Simulation summary

## AuGe2Se2 (C2/m)
r²SCAN+rVV10 results
principal EFG component Vzz at the Au site: -33.0 ×10²¹ V/m²
(Vxx − Vyy)/Vzz at the Au site: 0.08
absolute value of the nuclear quadrupole coupling constant of gold: 436 MHz
Au NQR frequency ν_NQR (highest line): 218 MHz

## Cu2CdSiSeS3 (Cm)
GW (G0W0 from r²SCAN) results
calculated energy band gap: 2.11 eV

## rhombohedral RbHoS2(0001) on a rhombohedral CrGeTe3(0001) substrate
r²SCAN+rVV10 with HSE06 band edges results
remark: 4f levels left out; this method missed its lab check
valence band step from the substrate to the film: 0.16 eV
conduction band step from the substrate to the film: 2.76 eV

## C9H9Br2CuN2 (C2/m)
HSE06 with spin–orbit coupling results
remark: The electrons are so heavy that they may hop rather than move in bands, which the calculation assumes
Seebeck coefficient S of the undoped material at 600 K along the axis of second-highest conductivity: -348 μV K⁻¹
Seebeck coefficient S of the undoped material at 900 K along the axis of second-highest conductivity: -198 μV K⁻¹
600 K undoped thermopower along the axis of third-highest σ: -429 μV K⁻¹
900 K undoped thermopower along the axis of third-highest σ: -319 μV K⁻¹

## 21H-silicon carbide, p-type carriers
HSE06 with spin–orbit coupling results
thermoelectric power (TEP) at 900 K with doping of 1e+18 per cubic centimetre: 752 μV K⁻¹
thermoelectric power (TEP) at 900 K with doping of 1e+19 per cubic centimetre: 554 μV K⁻¹
thermoelectric power (TEP) at 900 K with doping of 1e+20 per cubic centimetre: 357 μV K⁻¹
thermoelectric power (TEP) at 900 K with doping of 1e+21 per cubic centimetre: 168 μV K⁻¹

## diamond cubic silicon (Fd-3m), substitutional yttrium impurity (Y_Si)
r²SCAN with HSE06 band edges results
E(0/+1) - E_VBM: 0.42 eV
donor ionization energy (0/+1): 0.73 eV
acceptor ionization energy (−1/0): 0.63 eV
E_CBM - E(−1/0): 0.52 eV

## Na2HgIn2I6 (P-1)
r²SCAN+rVV10 results
absolute value of the nuclear quadrupole coupling constant of mercury: 718 MHz
Hg NQR frequency ν_NQR (highest line): 365 MHz

## Bi2AuIrBa (P21/m)
r²SCAN+rVV10 results
principal EFG component Vzz at the Ir site: -6.27 ×10²¹ V/m²
(Vxx − Vyy)/Vzz at the Ir site: 0.26

## Te33.33O66.67 glass, nitrogen interstitial (N_i)
HSE06 results
remark: this method missed its lab check; a learned potential made the glass
standard deviation of the site distribution of vertical levels for the 0 to -1 transition, referenced to the valence band top: 0.38 eV

## IrBa2SbN (P4/mmm)
r²SCAN+rVV10 results
T_vis of a 10 nm film: 51 %

## GaAgSiSe4 (I-4), vanadium incorporated on the gallium sublattice
DD-RSH-CAM results
acceptor ionization energy (−1/0): 1.63 eV
E_CBM - E(−1/0): 1.46 eV

## rhombohedral BiFeO3(11-20) on a hexagonal Si3N4(10-10) substrate
r²SCAN+rVV10 with HSE06 band edges results
valence band step from the substrate to the film: -0.78 eV
conduction band step from the substrate to the film: -3.19 eV

## VCaOS2 (C2/m)
r2SCAN results
logarithmic derivative of the magnetic moment with respect to volume: 0.89

## Bi4Te5Se (C2/m), holes
r²SCAN with spin–orbit coupling results
remark: The undoped crystal's own electrons and holes change the coefficient by 10 μV/K or more up to 10²¹ per cm³ at 300 K, up to 10²¹ at 600 K and up to 10²¹ at 900 K, and the second set's often at heavier doping and lower temperature too. Those values, of which some even have their sign reversed, hang on the overlap, and on giving electrons and holes the same relaxation time. r2SCAN can close a real gap. HSE06 gives these bands no gap
max. power factor/τ (T = 300 K): 2.6 ×10¹⁰ W/(m K² s)

## Ba2Ir3PtSb4 (P-4m2)
r2SCAN results
principal EFG component Vzz at the Pt site: 8.18 ×10²¹ V/m²
(Vxx − Vyy)/Vzz at the Pt site: 0.00

## AlBiBa2O6 (Fm-3m)
HSE06 with spin–orbit coupling results
S (undoped, 900 K): -536 μV K⁻¹

## In2Te2S (C2/m)
r²SCAN with spin–orbit coupling results
thermoelectric power of the undoped crystal at 600 K with density-of-states scattering: -795 μV K⁻¹

## BaCa(CO3)2 (P21/m), at 300 K
r2SCAN results
percent 4-phonon contribution to τ⁻¹ of heat-carrying phonons: 13
percentage of κ_lat carried by phonon coherences: 22

## TiHg6As4Cl7 (Pa-3)
r²SCAN+rVV10 results
principal EFG component Vzz at the Hg site: -64.7 ×10²¹ V/m²
(Vxx − Vyy)/Vzz at the Hg site: 0.10
absolute value of the nuclear quadrupole coupling constant of mercury: 606 MHz
Hg NQR frequency ν_NQR (highest line): 303 MHz

## AlZn2IrLa (Imm2)
r2SCAN results
principal EFG component Vzz at the Ir site: -11.7 ×10²¹ V/m²
(Vxx − Vyy)/Vzz at the Ir site: 0.65

## IrCoMnNb (Pmmm)
r2SCAN results
(Vxx − Vyy)/Vzz at the Co site: 0.21

## FeTiAs (P-62m)
r²SCAN with spin–orbit coupling results
Ti orbital moment for magnetization along the c axis: 0.000 μ_B
Fe orbital moment for magnetization along the c axis: 0.048 μ_B
orbital magnetic moment of titanium with spins along the a axis: 0.002 μ_B
orbital magnetic moment of iron with spins along the a axis: 0.050 μ_B

## Pt2Fe (P-62m)
r²SCAN with spin–orbit coupling results
magnetic anisotropy energy density: -2.20 MJ/m³
E_MCA: -0.60 meV per magnetic atom

## Ruddlesden-Popper ZrBa2O4 (I4/mmm), potassium incorporated on the barium sublattice (K_Ba), in the growth that favours it most
r²SCAN with HSE06 band edges results
defect formation energy at mid-gap: -0.39 eV

## cadmium cyanamide (CdCN2) (R-3m), cadmium on the nitrogen site (Cd_N)
r²SCAN with HSE06 band edges results
remark: further charges may be stable
⟨ħω⟩ (h⁺ capture, initial q = 0): 47 meV
lower bound on the electron–phonon coupling strength (Huang–Rhys S) for hole capture at defect charge 0: 14.0
classical barrier for nonradiative hole capture in charge state 0: 0.72 eV

## Pt3CoSc4 (I4/mmm)
r²SCAN with spin–orbit coupling results
Sc orbital moment for magnetization along the c axis: -0.015 μ_B
orbital magnetic moment of scandium with spins along the a axis: -0.012 μ_B

## CoCuOS (P21/m)
r²SCAN with spin–orbit coupling results
magnetic anisotropy energy density: 1.63 MJ/m³
E_MCA: 0.30 meV per magnetic atom

## Bi2CuO4 (P4/ncc), Cu 2p core level, reference: copper, in space group 225
r2SCAN results
remark: Divalent Cu's line probably comes out about 2 eV too low, so even the shift's sign may be wrong
EB referred to the valence-band maximum (VBM): 931.49 eV
core-level shift (CLS): -1.21 eV
final-state contribution to the core-level shift: -1.17 eV

## ZnMg2As2 (P3m1)
r2SCAN results
hole polaron effective mass: 0.42 m_0

## GaZnIr2Sc4 (R-3m), recoil-free γ-ray resonance absorption by iridium-193
r2SCAN results
Ir quadrupole splitting: -0.04 mm/s
principal EFG component Vzz at the Ir site: -0.28 ×10²¹ V/m²
(Vxx − Vyy)/Vzz at the Ir site: 0.00

## zinc-blende boron nitride (F-43m), interstitial chlorine (Cl_i) diffusion, singly negative
r2SCAN results
remark: only the highest hops were relaxed with spin polarisation
barrier to migration along, but not necessarily only along, [0 1 0]: 2.55 eV

## La5O2NS4 (C2/m), oxygen on the sulfur site (O_S), site 4i at 0.34 0 0.76, in the growth that favours it most
r²SCAN with HSE06 band edges results
remark: further charges may be stable
formation energy E_f of the defect with charge 0 for a Fermi level at the top of the valence band: 0.66 eV